First-principles data

SnSi2Ge3 in I-4m2, (1 0 0) slab, 8.2 Å thick hydrogen-passivated film by DFT (PBE) → slab thickness between the outermost non-H nuclei 6.283 angstrom, minimum interatomic distance excluding H atoms 2.411 angstrom